Simulation summary

Within rev-vdW-DF2//r2SCAN+rVV10, (cyclopentadienyl)tris(dimethylamido)hafnium adsorbed on hydroxylated α-cristobalite SiO₂(101) (4.9 single silanols/nm²) (1.63 nm² supercell) (remark: not checked against measurements) is found to have an energy of molecular adsorption, with negative values meaning bound of -1.00 eV. Within transition-state theory on rev-vdW-DF2//r2SCAN+rVV10, the reaction Ru(tmm)(CO)3 → C7H5O3Ru* + H* (by C-H scission; Ru(tmm)(CO)3 = tricarbonyl(trimethylenemethane)ruthenium) at a full inhibitor layer of trimethoxy(propyl)silane (bound by Si(nPr)(OMe)3 → SiC6H15O3* + ½ H2; 1.4 per nm²) on bare Co(0001) (1.47 nm² cell, gas at 10 Pa) (remark: not checked against measurements; from a constrained structure, not a true saddle; the inhibitors move aside, over an unknown barrier; the rate leaves out the wait in a deeper state, so may be far too fast; the top may be a constrained point on the way into the layer; with estimated vibrations) is found to have a log10 of the first-order rate constant for reaction of the adsorbed species, in s⁻¹, at 250 °C of 7.3. Within rev-vdW-DF2//r2SCAN+rVV10, a full inhibitor layer of (dimethylamino)dimethyl(octyl)silane (bound by SiMe2(nOct)(NMe2) + H* → SiC10H23* + C2H7N) on OH-terminated amorphous HfO₂ (6.7 OH nm⁻²) (surface cell area 1.19 nm², 2.5 molecules nm⁻²) (remark: r2SCAN+rVV10 missed its lab check on layers' densities and losses; one patch of a glass that a learned potential made; sensitive to the site; this layer may not form) is found to have a mean per-molecule reaction energy (ΔE) of -1.07 eV. Within transition-state theory on optB88-vdW//r2SCAN+rVV10, the reaction O-[C4H12NSi]* + Ru(EtCp)2 → O-Ru(EtCp)* + [C4H12NSi]EtCp (Ru(EtCp)2 = bis(ethylcyclopentadienyl)ruthenium) at a full inhibitor layer of bis(dimethylamino)dimethylsilane (bound by SiMe2(NMe2)2 + H* → SiC4H12N* + C2H7N; 2.0 per nm²) on a-MoO₃ with 4.1 OH/nm² (Mo native oxide model) (supercell area 1.46 nm², p_gas = 10 Pa) (remark: not checked against measurements; a structure isn't fully relaxed; from a constrained structure, not a true saddle; one patch of a glass that a learned potential made; with estimated vibrations) is found to have a log10 of the net turnover frequency in s⁻¹ at 150 °C, neglecting competing reactions of -24.5, a log10 of the net turnover frequency in s⁻¹ at 250 °C, neglecting competing reactions of -19.9 and a log10 of the net turnover frequency in s⁻¹ at 350 °C, neglecting competing reactions of -16.8. The initial uptake of MoO2Cl2 with no inhibitor on O(0.5 ML, 3-fold hollow, 2×1)/Mo(110) versus a-HfO₂ with 6.7 OH/nm² (precursor pressure of 10 Pa) was studied in transition-state theory on rev-vdW-DF2//r2SCAN+rVV10 (no better than guessing on published processes) (remark: this method missed its lab check on sticking probabilities; first steps on ideal surfaces, not a film's selectivity; one patch of a glass that a learned potential made; the limits are for a further step that takes 1 s or no time; this approach missed its lab check on selectivity; uptake on O-covered Mo may be too high), where its lower bound of log₁₀(rA/rB) with A = O-covered Mo and B = HfO₂ at 550 °C equals -3.1 and its upper limit of the decadic logarithm of the O-covered Mo/HfO₂ uptake rate ratio at 550 °C equals 0.4. Within ωB97M-V//r2SCAN+rVV10, the reaction Ru(acac)(CO)2* + H2 → RuH(CO)2* + Hacac on amorphous Ta2O5 with 4.7 OH per nm², carrying the product of O-H* + Ru(acac)2(CO)2 → O-Ru(acac)(CO)2* + Hacac (1.27 nm² supercell) (remark: not checked against measurements; one patch of a glass that a learned potential made; the precursor's own reaction is doubtful; the reference surface relaxed to a lower form; the slab has a lower form) is found to have an energy of the adsorbed products relative to the separated reactants of 0.18 eV, a reaction energy including product desorption, relative to the separated reactants of 0.98 eV and a product desorption energy of 0.80 eV. Within r2SCAN+rVV10, the reaction [C6H6N]* + Ta(NMe2)5 → NMe2* + [C6H6N]Ta(NMe2)4* (Ta(NMe2)5 = pentakis(dimethylamido)tantalum) at a full inhibitor layer of aniline (bound by aniline → C6H6N* + ½ H2; 2.7 per nm²), less one molecule per cell, on bare W(110) (1.48 nm² cell) (remark: not checked against measurements) is found to have an energy of the adsorbed products relative to the separated reactants of -0.86 eV. Bis(acetylacetonato)dicarbonylruthenium adsorbed on non-crystalline Si₃N₄ with 4.3 surface NH₂ and 4.3 surface NH per square nanometer (2.33 nm² supercell) was studied in transition-state theory on HSE06-D3(BJ)//r2SCAN+rVV10 (remark: not checked against measurements; one patch of a glass that a learned potential made; the slab has a lower form), where its Arrhenius activation energy of molecular desorption at 250 °C equals 1.05 eV, its base-10 logarithm of the rate constant for desorption of the intact molecule in s⁻¹ at 150 °C equals 7.1, its base-10 logarithm of the rate constant for desorption of the intact molecule in s⁻¹ at 250 °C equals 9.5, its base-10 logarithm of the rate constant for desorption of the intact molecule in s⁻¹ at 350 °C equals 11.1 and its base-10 logarithm of the rate constant for desorption of the intact molecule in s⁻¹ at 450 °C equals 12.2. Within transition-state theory on optB88-vdW//r2SCAN+rVV10, the reaction aniline → C6H6N* + H* (by C-H scission) on clean CoSi₂(111) terminated by a Si-Co-Si trilayer (supercell area 1.10 nm², p_gas = 10 Pa) (remark: r2SCAN+rVV10 missed its lab check on sticking probabilities) is found to have an Arrhenius activation energy of the reaction from the adsorbed state at 250 °C of 0.91 eV, a log10 of the first-order rate constant for reaction of the adsorbed species, in s⁻¹, at 250 °C of 3.3, a decadic logarithm of the reverse reaction rate constant, k in s⁻¹, at 250 °C of 7.1 and a lg of the reactive collision probability at the surface at 250 °C of -5.4. The reaction CoCp2 → C10H9Co* + H* (by C-H scission; CoCp2 = bis(cyclopentadienyl)cobalt) at a full inhibitor layer of (dimethylamino)trimethylsilane (bound by SiMe3(NMe2) → SiC5H14N* + ½ H2; 1.9 per nm²), less one molecule per cell, on bare (0001) face of ruthenium (supercell area 1.57 nm², p_gas = 10 Pa) was studied in transition-state theory on optB88-vdW//r2SCAN+rVV10 (remark: not checked against measurements; an unconfirmed saddle; with estimated vibrations), where its Arrhenius activation energy of the reaction from the adsorbed state at 250 °C equals 0.29 eV, its log10 of the first-order rate constant for reaction of the adsorbed species, in s⁻¹, at 250 °C equals 10.3, its decadic logarithm of the reverse reaction rate constant, k in s⁻¹, at 250 °C equals 6.8 and its lg of the reactive collision probability at the surface at 250 °C equals 0.0. Within r2SCAN+rVV10, the reaction O-H* + HfCp(NMe2)3 → O-Hf(NMe2)3* + CpH (HfCp(NMe2)3 = (cyclopentadienyl)tris(dimethylamido)hafnium) on OH-terminated wz-CoO(0001), 5.7 bridge-bonded OH per nm², a model for cobalt's native oxide (1.40 nm² supercell) is found to have a dTS(H–C) of the bond formed in the reaction of 1.32 Å, a dTS(Hf–O) of the bond formed in the reaction of 2.03 Å, a dTS(O–H) of the bond cleaved in the reaction of 1.38 Å and a lower bound on the imaginary frequency along the reaction coordinate at the transition state of 1019 cm-1. Within r2SCAN+rVV10, the reaction Hf(NMe2)4 → C8H23HfN4* + H* (by C-H scission, on the surface's metal atoms; Hf(NMe2)4 = tetrakis(dimethylamido)hafnium) at a full inhibitor layer of butanethiol (bound by BuSH → C4H9S* + ½ H2; 5.0 per nm²), less one molecule per cell, on Mo(110), with half a layer of O in threefold hollows (2×1) (1.82 nm² cell) (remark: an unconfirmed saddle; the inhibitors move aside, over an unknown barrier; the reference layer relaxed to a lower form) is found to have a Bader net atomic charge of the reacting Mo at the saddle point of 0.71 e, a Bader net atomic charge of the reacting C at the saddle point of 0.57 e and a Bader net atomic charge of the reacting H at the saddle point of -0.33 e.